DFT results

At the DFT-PBEsol level, Pt3NiGeSi3 (Pm, #6) shows a DOS near EF (about ±0.2 eV) of 0.280 states/eV per atom. According to LAK, TaAg (P4/nmm, #129) (cell parameters taken from ZrAg) has a DOS near EF (about ±0.2 eV) of 0.749 states/eV per atom and a mean carrier speed at the Fermi energy of 4.255 10⁵ m/s. At the r²SCAN+rVV10 level, A15 V3Ge (Pm-3n) (-4.5% biaxial strain in the (001) plane, other dimensions held) shows a DOS near EF (about ±0.2 eV) of 1.093 states/eV per atom. At the DFT-r2SCAN level, WRuO4 (Cmmm, #65) (biaxially strained by +1.2% in the (001) plane) shows a DOS near EF (about ±0.2 eV) of 0.401 states/eV per atom. At the DFT (LDA) level, Sc2Mg (P63/mmc, #194) (cell parameters taken from Sc2Al) shows a DOS near EF (about ±0.2 eV) of 1.428 states/eV per atom. At the DFT-PBE level, CoPt2NiAl4 (Amm2, #38) (biaxially strained by +4.5% in the (001) plane) shows a DOS near EF (about ±0.2 eV) of 0.577 states/eV per atom. At the DFT-PBEsol level, VMoCo2Si2 (P-4m2, #115) (external pressure of 1.5 GPa) (remark: doubtful) shows a DOS near EF (about ±0.2 eV) of 0.957 states/eV per atom. According to DFT-PBE, FeB-type titanium monosilicide (uniaxial strain ∥ [001]: -0.75%) has a DOS near EF (about ±0.2 eV) of 0.305 states/eV per atom, a strain energy of 0.771 meV per atom and a uniaxial stress (+ tensile, − compressive) of -2.070 GPa. At the AM05 level, MgZn3Sb2S (P4/mmm, #123) shows a DOS near EF (about ±0.2 eV) of 0.360 states/eV per atom. According to rev-vdW-DF2, Pb2Si3C3Sn2 (R3m, #160) (cell parameters taken from Ge2Si3C3Sn2) has a DOS near EF (about ±0.2 eV) of 0.315 states/eV per atom. According to DFT-r2SCAN, FeMn2CSn (P4/mmm, #123) (external pressure of 2 GPa) has a DOS near EF (about ±0.2 eV) of 0.600 states/eV per atom, a spin polarization near the Fermi level of -9.67 % and a max. atomic spin moment ms of 3.446 μ_B. According to DFT-PBEsol, Ba2Hf2P3Cl3 (P-6m2, #187) has a DOS near EF (about ±0.2 eV) of 0.277 states/eV per atom. At the DFT-r2SCAN level, famatinite-type Cu3SbSe4 (biaxially strained by +3% in the (001) plane) shows a DOS near EF (about ±0.2 eV) of 0.286 states/eV per atom, a strain energy of 8.293 meV per atom and a ⟨σ∥⟩ (tension positive) of 1.934 GPa. At the rVV10 level, Fe2PdPt3Ni2 (Pmmm, #47) shows a DOS near EF (about ±0.2 eV) of 0.910 states/eV per atom, a spin polarization near the Fermi level of -57.71 % and a max. atomic spin moment ms of 3.050 μ_B. At the MS2 level, TiWRu2 (P4/mmm, #123) shows a DOS near EF (about ±0.2 eV) of 0.665 states/eV per atom and a mean carrier speed at the Fermi energy of 4.623 10⁵ m/s. According to DFT-PBE, MnP-type nickel monosilicide (-2.4% biaxial strain parallel to (010), zero out-of-plane strain) has a DOS near EF (about ±0.2 eV) of 0.233 states/eV per atom. According to DFT-PBE, Pt3Cu (Pmmm, #47) has a DOS near EF (about ±0.2 eV) of 1.389 states/eV per atom and a mean carrier speed at the Fermi energy of 2.654 10⁵ m/s. According to DFT-PBE, CdCo2O3 (P3m1, #156) (external pressure of 16 GPa) has a DOS near EF (about ±0.2 eV) of 0.633 states/eV per atom, a spin polarization near the Fermi level of -45.06 % and a max. atomic spin moment ms of 2.351 μ_B. At the DFT-PBEsol level, Pt2Pd2GeSi3 (Pm) (-1.5% biaxial strain in the (001) plane) shows a DOS near EF (about ±0.2 eV) of 0.265 states/eV per atom. According to DFT-r2SCAN, Nb6CoCu (Pm-3) (-0.8% uniaxial strain along [001]) has a DOS near EF (about ±0.2 eV) of 0.859 states/eV per atom, a strain energy of 1.128 meV per atom and a uniaxial stress (+ tensile, − compressive) of -2.622 GPa. According to BLYP, CsCl-type LuIr (remark: doubtful: the k-mesh, or the interpolation on it, may be too coarse) has a DOS near EF (about ±0.2 eV) of 0.231 states/eV per atom and a mean carrier speed at the Fermi energy of 2.268 10⁵ m/s. According to DFT-r2SCAN, VSnS4 (Cmmm, #65) (external pressure of 3 GPa) has a DOS near EF (about ±0.2 eV) of 0.255 states/eV per atom, a spin polarization near the Fermi level of 68.03 % and a max. atomic spin moment ms of 1.281 μ_B. According to DFT-PBEsol, Os3Si (Fm-3m) has a DOS near EF (about ±0.2 eV) of 1.346 states/eV per atom and a mean carrier speed at the Fermi energy of 2.886 10⁵ m/s. According to DFT-r2SCAN, B33 ZrNi (external pressure of 5 GPa) has a DOS near EF (about ±0.2 eV) of 0.578 states/eV per atom and a mean carrier speed at the Fermi energy of 3.588 10⁵ m/s. According to DFT-r2SCAN, GaInSb2 (C2/m) has a DOS near EF (about ±0.2 eV) of 0.363 states/eV per atom and a mean carrier speed at the Fermi energy of 10.61 10⁵ m/s. According to DFT-PBE, CaF2-type nickel disilicide (uniaxial strain ∥ [110]: -2.25%) has a DOS near EF (about ±0.2 eV) of 0.303 states/eV per atom, a mean carrier speed at the Fermi energy of 6.653 10⁵ m/s, a strain energy of 2.730 meV per atom and a uniaxial stress (+ tensile, − compressive) of -3.082 GPa. At the WC level, Mn2GaAlSn2 (P4mm) (remark: doubtful: the result may owe much to the strain of another method's geometry) shows a DOS near EF (about ±0.2 eV) of 0.555 states/eV per atom, a spin polarization near the Fermi level of 18.80 % and a max. atomic spin moment ms of 2.442 μ_B. According to DFT-PBE, B2 TiRu (biaxially strained by -1.6% in the (001) plane) has a DOS near EF (about ±0.2 eV) of 0.261 states/eV per atom, a mean carrier speed at the Fermi energy of 7.141 10⁵ m/s, a strain energy of 11.87 meV per atom and a ⟨σ∥⟩ (tension positive) of -7.786 GPa. At the revTPSS level, BiSn (Fm-3m, #225) (uniaxial strain ∥ [110]: +2%) (remark: doubtful: the k-mesh, or the interpolation on it, may be too coarse) shows a DOS near EF (about ±0.2 eV) of 0.637 states/eV per atom and a mean carrier speed at the Fermi energy of 12.46 10⁵ m/s. At the DFT-PBEsol level, TiCoAl2 (P4/mmm, #123) shows a DOS near EF (about ±0.2 eV) of 0.881 states/eV per atom and a mean carrier speed at the Fermi energy of 3.021 10⁵ m/s. According to DFT-r2SCAN, SnCd3Se3Te (Pmmm) has a DOS near EF (about ±0.2 eV) of 0.146 states/eV per atom. At the DFT-PBE level, TaWCN (R3m, #160) (uniaxial strain ∥ [0001]: -3%) shows a DOS near EF (about ±0.2 eV) of 0.338 states/eV per atom and a mean carrier speed at the Fermi energy of 6.422 10⁵ m/s.